{"formula": "Eu2Co2In", "sg": "P4/mbm, no. 127", "xc": "PBE+U", "lattice constant a [Å]": 7.166, "lattice constant c [Å]": 4.522}
{"formula": "ZrTi2VSi4", "sg": "Pmmm, no. 47", "xc": "DFT (PBEsol)", "lattice constant a [Å]": 3.582, "lattice constant b [Å]": 4.297, "lattice constant c [Å]": 7.577, "density [g/cm³]": 4.987, "mean distance to the nearest neighbour [Å]": 2.570, "shortest distance from Ti to its first shell of neighbours [Å]": 2.525}
{"formula": "Sn2PbSi", "sg": "Pmm2", "case": "+0.75% biaxial strain in the (001) plane", "xc": "DFT (PBE)", "lattice constant a [Å]": 4.554, "lattice constant b [Å]": 4.622, "lattice constant c [Å]": 6.486, "density [g/cm³]": 5.749, "mean distance to the nearest neighbour [Å]": 2.756, "shortest distance from Si to its first shell of neighbours [Å]": 2.699}
{"formula": "HgHfNSb", "sg": "P3m1, no. 156", "xc": "DFT (PBE)", "remark": "doubtful", "lattice constant a [Å]": 4.266, "lattice constant c [Å]": 6.479, "mean distance from the Hf site to its first shell of neighbours [Å]": 1.936}
{"formula": "BePr3PSe4", "sg": "P-43m, no. 215", "case": "at a pressure of 2 GPa", "xc": "DFT (PBEsol)", "lattice constant a [Å]": 6.132, "density [g/cm³]": 5.608, "mean distance to the nearest neighbour [Å]": 2.488, "shortest distance from Be to its first shell of neighbours [Å]": 2.145, "longest distance from Be to its first shell of neighbours [Å]": 2.145, "change in volume [%]": -3.087}
{"formula": "delta-WN", "sg": "P-6m2", "xc": "DFT-LDA", "lattice constant a [Å]": 2.827, "lattice constant c [Å]": 2.858, "density [g/cm³]": 16.61, "mean distance to the nearest neighbour [Å]": 2.169, "shortest distance from N to its first shell of neighbours [Å]": 2.169, "longest distance from N to its first shell of neighbours [Å]": 2.169, "experiment": "a = 2.893, c = 2.826 Å (simple hexagonal, 298 K), density 15940 kg/m³, or 15.94 g/cm³ (hexagonal)"}
{"formula": "PdAg2Cu3Sn2", "sg": "Pm, no. 6", "case": "ε_[100] = -1.6%, uniaxial", "xc": "DFT (PBE)", "lattice constant a [Å]": 4.981, "lattice constant b [Å]": 4.618, "lattice constant c [Å]": 5.725, "density [g/cm³]": 9.461, "mean distance to the nearest neighbour [Å]": 2.765, "shortest distance from Pd to its first shell of neighbours [Å]": 2.787}
{"formula": "AgCu3Ni2Sn2", "sg": "Amm2, no. 38", "case": "(010) in-plane biaxial strain of +1.5%", "xc": "DFT (PBE)", "lattice constant a [Å]": 4.456, "lattice constant b [Å]": 5.602, "lattice constant c [Å]": 9.608, "density [g/cm³]": 9.046, "mean distance to the nearest neighbour [Å]": 2.657, "shortest distance from Sn to its first shell of neighbours [Å]": 2.682}